First-principles data

## surface-bound TaI4 on aluminum-terminated Al3Ta(110)
detailed balance with unit sticking on RPBE//rev-vdW-DF2 results
remark: the same calculation in rev-vdW-DF2 missed its lab check on binding energies
log₁₀ of the desorption rate coefficient in s⁻¹ at 200 °C: -2.0
log₁₀ of the desorption rate coefficient in s⁻¹ at 300 °C: 1.4
log₁₀ of the desorption rate coefficient in s⁻¹ at 400 °C: 3.8